First-principles data

compound  space group  case  theory  calculated Eg (direct) [eV]
rhombohedral Rb2AuH  R-3m  fixed Cs2AuH cell  HSE06 hybrid DFT  3.054